Computed values

compound	symmetry	system	functional	mean outward shift of the defect site's first shell of neighbours [Å]	largest shift of a host atom [Å]
Ba2AuO2Cl	R-3m	neutral Ba vacancy, 42-atom cell	DFT (r2SCAN)	0.453	0.458
Gd2Si2O7	P21/c	neutral O vacancy (site 3 of 4), 44-atom cell	DFT-PBEsol	-0.034	0.625